DFT results

At the rev-vdW-DF2 level, AgZr (space group Pm-3m) (remark: doubtful: it includes the strain energy of another functional's geometry) shows an energy relative to the P4/nmm phase of 146.9 meV per atom. According to optB88-vdW, WS3 (space group P6/mmm) (remark: doubtful) has an energy relative to the P4/nmm phase of 31.58 meV per atom.